Calculated properties

Within GGA-PBE, monoclinic Al5PAs2Sb2 (Cm, monoclinic) is found to have a mass density of 3.653 g/cm³, an average nearest-neighbor distance of 2.494 Å, a unit cell dimension a of 21.61 Å, a b lattice parameter of 4.160 Å, a lattice parameter c of 5.877 Å and a conventional unit cell angle β of 105.8 deg.
Within DFT-LDA, InAl7N8 (Pm) (on the lattice of GaAl7N8) is found to have a calculated minimum direct energy gap of 3.282 eV.
Fe5Co3Pt2 (P4/mmm) was studied in GGA-PBEsol, where its density of states within about 0.2 eV of the Fermi energy equals 0.785 states/eV per atom, its spin polarization ratio near the Fermi energy equals -56.43 % and its highest spin moment of any atom equals 2.942 Bohr magnetons.
Within Tersoff (force field), trigonal SiGe (P3m1, trigonal) (external pressure of 1 GPa) is found to have an atomic volume of 21 A^3/atom.
trigonal Zn2SSe (P3m1, trigonal) was studied in PET-MAD-S 1.6 (machine-learned potential), where its formation energy from the elements equals -0.9 eV atom⁻¹.
hexagonal Ti6AlBSb (P-6, hexagonal) was studied in GGA-PBEsol, where its density of states within about 0.2 eV of the Fermi energy equals 0.643 states/eV per atom.
Within GGA-PBEsol, orthorhombic LaNiGa2 (Cmmm, orthorhombic) (external pressure of 9 GPa) is found to have an atomic volume of 18 A^3/atom.
Within GGA-PBEsol, Ag3Au3Sn2 (Pm) is found to have a formation energy from the elements of -0.1 eV atom⁻¹.
Within r²SCAN, orthorhombic Sr2HfTiO6 (Amm2, orthorhombic) is found to have a unit cell dimension a of 7.960 Å, a b lattice parameter of 5.712 Å, a lattice parameter c of 5.741 Å, a mass density of 6.330 g/cm³, an average nearest-neighbor distance of 2.091 Å and a minimum distance from Hf to its nearest neighbors of 2.010 Å.
Within vdW-DF2, trigonal Mg8S7Se (P3m1, trigonal) is found to have a hole effective mass (harmonic mean over directions) of 0.779 m_0.
Within PBE0, trigonal Al3NP2 (P3m1, trigonal) (fixed Ga3NP2 cell) is found to have a calculated electronic band gap of 1.6 eV.
Within DFT-LDA, orthorhombic Sn2ZrTiO6 (Pmm2, orthorhombic) (remark: without LO-TO splitting) is found to have a highest-frequency Γ mode without LO–TO splitting of 754 cm-1.